1. bare α-Al2O3(0001), Ta atom (bonded to 5 N) of intact adsorbed Ta(NMe2)5, coverage 0.73 per nm²: r²SCAN+rVV10 (remark: partly dissociated, with a bond stretched by over 18%; at best metastable, as a reacted form is lower) minimum Ta–N bond length 1.95 Å, largest bond length d(Ta–N) 2.44 Å, perpendicular height above the outermost heavy atom of the adsorbate-free substrate 3.3 Å